At the r2SCAN with half a core hole level, an O atom (neighbours Zn at 1.97 Å (which has 4 O), Zn at 2.00 Å (4 O), In at 2.03 Å (5 O); 2.81 Å from the defect) at an O vacancy (charge 0; the missing O was bonded to 1 In, 2 Ga and 1 Zn; nearest metals Ga at 1.6 Å, Ga at 1.7 Å, Zn at 1.8 Å, In at 2.8 Å and Ga at 3.2 Å) in amorphous phase of In-Ga-Zn-O with 1:3:6 cation stoichiometry (remark: such values missed their lab check; a learned potential made the glass) shows a shift in the O K-edge absorption threshold with respect to the same atom without the defect of -0.37 eV and a shift in the center of gravity of the O K-edge absorption relative to the same atom without the defect of -0.34 eV.
At the ωB97M-V//r2SCAN+rVV10 level, the reaction Zn(OCH3)* + F* + CH3OH(g) → Zn(OCH3)2* + HF(g) at a top Zn atom (originally bonded to 4 F and 1 O) on fluorinated (10-10) facet of wurtzite-phase ZnO carrying 11.9 F per square nanometre (in-plane supercell area: 1.34 nm2) (remark: not checked against measurements; the surface is metastable, as it has a lower form) shows a reaction energy of ligand uptake of 0.05 eV.
According to r2SCAN, antipolar Pbca ZrO2 co-doped with 6.25% Al and 6.25% Sc on the cation sublattice and charge-compensated by 3.12% vacancies on the O sublattice (σ = 0, single SQS configuration, Zr28Al2Sc2O62) (remark: not checked against measurements) has a shortest axis of the pseudocubic unit cell of 5.046 Å, an intermediate edge length of the pseudocubic cell of 5.079 Å and a longest cell edge in the pseudocubic setting of 5.216 Å.
At the rev-vdW-DF2 level, AlCl3 adsorbed on Al-terminated RuAl(100) precovered with 3.1 (Cp) per nm² (1.61 nm² cell) (remark: an adsorbed state may be short-lived) shows a maximum Al-Cl bond length within the adsorbate of 2.16 Å.
At the r2SCAN level, Ti on Hf's site in HfO2 (Pca21) (net spin 0 μB at charge 0 and 1 μB at charge -1) (remark: such energies were too low in their lab check) shows a vertical emission energy for radiative electron capture at charge state 0 of 0.70 eV, a vertical absorption energy for exciting an electron from the defect at charge -1 to the conduction band of 2.59 eV, a vertical emission energy for radiative capture of a hole by the defect in charge state -1 of 2.35 eV and a vertical excitation energy from the VBM to the defect level, initial charge state 0 of 4.23 eV.
At the rev-vdW-DF2 level, Cu(CH3C(CH2)CH3) adsorbed on Al-terminated θ-CuAl2(001) shows a nearest-neighbour distance from adsorbate Cu to surface Cu of 2.36 Å, a minimum adsorbate–surface Cu–Al distance of 2.56 Å, a maximum Cu-C bond length within the adsorbate of 2.18 Å and a maximum C-C bond length within the adsorbate of 1.51 Å.
According to LAK on r2SCAN geometries, a Zn atom (bonded to 4 O at 1.95 to 2.04 Å) in amorphous In-Zn mixed oxide with a molar In-to-Zn ratio of 2:1 (melt-quench model no. 1, without defects) (remark: such values missed their lab check; a learned potential made the glass; the sign means little, as η is near 1) has a ⁶⁷Zn quadrupole coupling C_Q (eQV_zz/h) of -14.5 MHz.
According to r2SCAN, an In atom (bonded to 5 O and 1 H; to 6 O without the defect; 1.92 Å from the defect) at an O vacancy holding two H (charge 0; as two H on metals; the missing O was bonded to 4 In; nearest metals In at 2.1 Å, In at 2.3 Å, In at 2.3 Å, In at 2.5 Å and Zn at 3.5 Å) in reduced-density amorphous InGaZnO4 (ρ = 5.53 g cm⁻³) (remark: not checked against measurements; a learned potential made the glass; the structure isn't a minimum in HSE06; with the core hole its sign may differ) has an In 1s binding energy shift in the initial-state approximation, relative to the In mean in the pristine film of -0.12 eV and an initial-state chemical shift of the In 1s XPS binding energy from the same atom's defect-free value of 0.37 eV.